First-principles data

compound  symmetry  case  theory  result
Y<sub>4</sub>ZrN<sub>4</sub>F<sub>2</sub>  #164  -  r²SCAN+rVV10  volume 13.7 Å³/atom
ZrGa2Si  Cmcm  -  r2SCAN meta-GGA  formation energy per atom -0.43 eV atom⁻¹
ZrSnO<sub>4</sub>  #13  -  r2SCAN meta-GGA  density 6.21 g/cm³; atomisation energy per atom 6.15 eV atom⁻¹
La<sub>6</sub>CuW<sub>2</sub>O<sub>13</sub>Cl<sub>5</sub>  #2  -  r²SCAN+rVV10  density 6.63 g/cm³; energy relative to competing phases 39 meV atom⁻¹; atomisation energy per atom 6.45 eV atom⁻¹
half-Heusler LiMgSb  #216  -  r²SCAN+rVV10  formation energy per atom -0.69 eV atom⁻¹
Sc<sub>5</sub>PbB<sub>8</sub>Bi  #156  -  r²SCAN+rVV10  magnetic moment 0.00 μB/atom
Pb<sub>2</sub>Zr<sub>11</sub>N<sub>10</sub>  #166  -  r2SCAN meta-GGA  volume 14.1 Å³/atom
Ca<sub>2</sub>Nb<sub>3</sub>Ge<sub>4</sub>  #14  -  r2SCAN meta-GGA  density 6.25 g/cm³; atomisation energy per atom 4.90 eV atom⁻¹; DOS at the Fermi level 0.556 per eV per atom
Sc13Ru7IrPt6Si  P1  (010) surface  r2SCAN meta-GGA  E<sub>surf</sub> 2.04 J/m²
Ti<sub>2</sub>Ru<sub>4</sub>SnSi  #141  (110) surface  r²SCAN+rVV10  E<sub>surf</sub> 2.69 J/m²
Ba3IrO6  R-3c  -  r2SCAN meta-GGA  shear modulus G 33 GPa; Young modulus 88 GPa
Sr<sub>4</sub>Cu(AsO<sub>4</sub>)<sub>3</sub>  #122  -  r2SCAN meta-GGA  formation energy per atom -2.24 eV atom⁻¹
CsK<sub>2</sub>Mg<sub>3</sub>F<sub>9</sub>  #63  -  r²SCAN+rVV10  bulk modulus K 66 GPa
ZnTeO<sub>4</sub>  #14  -  the study of doping limits (r²SCAN, against HSE06's band edges)  p-type doping limit relative to the valence band maximum 1.20 eV; E<sub>C</sub> − E<sub>F</sub> at the n-type doping limit -0.76 eV
ordered Mg<sub>0.75</sub>Zn<sub>0.25</sub>Se  #121  -  r²SCAN+rVV10  formation energy per atom -1.28 eV atom⁻¹
KHf2Se4  P21/m  -  r²SCAN+rVV10  density 6.05 g/cm³; energy relative to competing phases -23 meV atom⁻¹; atomisation energy per atom 5.17 eV atom⁻¹; DOS at the Fermi level 0.32 per eV per atom